Computed values

We ran r²SCAN on MnCr2GeN (space group I4/mcm) and found that its bulk modulus B is 121 GPa.